formula & symmetry & case & theory & remark & result \\
\hline
orthorhombic Cd4OS3 & Pmn21 & (230)-oriented surface & r2SCAN & - & surface energy 0.5 J/m² \\
interface between amorphous CaHfO3 and GaN & - & - & dielectric-dependent PBE0 & a learned potential made the glass & calculated insulator gap 5.95 eV \\